DFT results

We ran RPBE on rescaled rev-vdW-DF2 geometries on a single arsenic solute atom on a substitutional site 3.0 Å below the (100) surface of molybdenum (remark: the same calculation in rev-vdW-DF2 missed its lab check on pure metals) and found that its substitutional incorporation energy (As source: gaseous AsH3 minus 3/2 H2, Mo sink: crystalline Mo) is -0.05 eV and its ΔE_seg (this site minus the equivalent site at 4.6 Å depth) is -0.51 eV.
We ran RPBE on rescaled rev-vdW-DF2 geometries on Si in place of one Mo atom 2.3 Å below the Mo/Si-terminated tetragonal MoSi2(110) surface (Si relaxes off the site) (remark: the same calculation in rev-vdW-DF2 missed its lab check on pure metals; metastable, as a structure with a displaced host atom lies lower) and found that its Si-for-Mo substitution energy vs. solid silicon and molybdenum is 3.57 eV and its ΔE_seg (this site minus the equivalent site at 4.6 Å depth) is -0.89 eV.
We ran r2SCAN+rVV10 on rescaled rev-vdW-DF2 geometries on B in place of one Si atom 5.1 Å below the Si-terminated C49-TiSi2(021) surface (axes a < c < b) (remark: the same calculation in rev-vdW-DF2 missed its lab check on pure metals; the real surface would probably be partly covered by its own adatoms) and found that its substitutional incorporation energy (B source: gaseous BH3 minus 3/2 H2, Si sink: crystalline Si) is 0.35 eV.
We ran RPBE on rescaled rev-vdW-DF2 geometries on one As atom in Ru(10-10) (substitutional site, top surface layer) (remark: the same calculation in rev-vdW-DF2 missed its lab check on pure metals) and found that its substitutional incorporation energy (As source: gaseous AsH3 minus 3/2 H2, Ru sink: crystalline Ru) is -2.05 eV and its ΔE_seg (this site minus the equivalent site at 4.6 Å depth) is -2.57 eV.
We ran RPBE on rescaled rev-vdW-DF2 geometries on In substituting for one Si atom at a depth of 4.6 Å in Si-terminated NiSi2(111) (remark: the same calculation in rev-vdW-DF2 missed its lab check on pure metals) and found that its substitutional incorporation energy (In source: gaseous InH3 minus 3/2 H2, Si sink: crystalline Si) is -0.74 eV.
We ran rev-vdW-DF2 on one B atom in Rh(100) (substitutional site, top surface layer) (relaxed B position: off-site) (remark: this method missed its lab check on pure metals) and found that its substitutional incorporation energy (B source: gaseous BH3 minus 3/2 H2, Rh sink: crystalline Rh) is -1.14 eV and its ΔE_seg (this site minus the equivalent site at 3.7 Å depth) is -1.35 eV.
We ran r2SCAN+rVV10 on rescaled rev-vdW-DF2 geometries on a single Hf-for-Si substitution 4.9 Å under the mixed Ni–Si termination of NiSi(111) (shortest axis b, longest axis c) (remark: the same calculation in rev-vdW-DF2 missed its lab check on pure metals) and found that its Hf-for-Si substitution energy vs. solid hafnium and silicon is 0.53 eV.
When one Ru atom in Ir(100) (substitutional site, top surface layer) is calculated with RPBE on rescaled rev-vdW-DF2 geometries (remark: the same calculation in rev-vdW-DF2 missed its lab check on pure metals; the real surface reconstructs, unlike this one), the Ru-for-Ir substitution energy vs. solid ruthenium and iridium is 0.12 eV and the ΔE_seg (this site minus the equivalent site at 3.8 Å depth) is 0.23 eV.